First-principles data

PrVO3 [P21/c] was studied in r2SCAN+U, where its effective electron mass at 11° to the c direction equals 23 m_e, its m$_e$*[010] equals 24 m_e and its electron effective mass at 11° from the normal to the bc plane equals 33 m_e.

Within DFT-r2SCAN, AgTi$_4$(PO$_4$)$_6$ [P$\bar{1}$, No. 2] is found to have an effective electron mass at 13° to the c direction of 1.4 m_e, an electron effective mass m$_e$* at 15° from a of 4.8 m_e and a m$_e$* (⊥ ac) of 38 m_e.

MnScGaS$_4$ [Pnma, No. 62] was studied in DFT-r2SCAN, where its electron mass parallel to the a-axis equals 0.59 m_e, its m$_e$*[010] equals 0.88 m_e and its effective electron mass in the c direction equals 4.6 m_e.

Within r2SCAN+rVV10, C$_{14}$H$_{12}$Br$_2$O$_2$ [P$\bar{1}$, No. 2] is found to have an electron effective mass m$_e$* at 11° from a of 11 m_e, an effective mass of electrons (15° from the normal to the a–c plane) of 18 m_e and an electron effective mass at 20° from [1$\bar{1}$$\bar{1}$] of 32 m_e.

Within DFT-r2SCAN, CaFeOSe [Cmc2$_1$, No. 36] is found to have an effective electron mass in the c direction of 2.0 m_e, an electron mass parallel to the a-axis of 2.1 m_e and a m$_e$*[010] of 4.8 m_e.

Within DFT-r2SCAN, Ag$_2$Hf(PO$_4$)$_2$ [P$\bar{3}$, No. 147] is found to have a m$_e$* in the ab plane of 0.65 m_e and an effective electron mass in the c direction of 0.56 m_e.

LiTl3Zr3S8 [R-3m] was studied in DFT-r2SCAN, where its m$_e$* in the ab plane equals 0.68 m_e and its effective electron mass in the c direction equals 2.1 m_e.

CsCdCrCl6 [P312] was studied in r2SCAN+U+rVV10, where its m$_e$* in the ab plane equals 39 m_e and its effective electron mass in the c direction equals 35 m_e.

Cs$_2$PuO$_2$Cl$_4$ [C2/m, No. 12] was studied in r2SCAN+rVV10, where its m$_e$*[010] equals 6.5 m_e and its effective electron mass in the c direction equals 35 m_e.

Within DFT-r2SCAN, Hf2CoRhSb2 [Pm] is found to have an electron effective mass at 2° from the normal to the bc plane of 1.1 m_e, a m$_e$*[010] of 1.7 m_e and an effective electron mass at 2° to the c direction of 2.7 m_e.

Within DFT-r2SCAN, NaPbVO$_5$ [C2/c, No. 15] is found to have an effective electron mass at 2° to the c direction of 0.57 m_e, a m$_e$*[010] of 1.1 m_e and an electron effective mass at 2° from the normal to the bc plane of 2.0 m_e.

Cs$_2$InI$_5$ [I4mm, No. 107] was studied in r2SCAN+rVV10, where its m$_e$* in the ab plane equals 0.39 m_e and its effective electron mass in the c direction equals 0.64 m_e.

RbAgZrSeS2 [P21/m] was studied in r2SCAN+rVV10, where its m$_e$*[010] equals 0.43 m_e, its electron effective mass at 4° from the normal to the bc plane equals 1.5 m_e and its effective electron mass at 4° to the c direction equals 4.1 m_e.

Within DFT-r2SCAN, Ba2Ga2SiO7 [P21] is found to have an effective electron mass in the c direction of 0.40 m_e, a m$_e$*[010] of 0.40 m_e and an electron mass parallel to the a-axis of 0.48 m_e.

Within r2SCAN+rVV10, CsKGeS3 [C2/m] is found to have an electron effective mass at 18° from [101] of 0.84 m_e, a m$_e$*[010] of 0.98 m_e and an electron effective mass at 5° from [10$\bar{1}$] of 3.2 m_e.

Within r2SCAN+rVV10, C$_{11}$H$_8$N$_2$ [Cc, No. 9] is found to have a m$_e$*[010] of 3.5 m_e, an electron effective mass m$_e$* at 7° from a of 8.0 m_e and an electron effective mass at 7° from the normal to the ab plane of 22 m_e.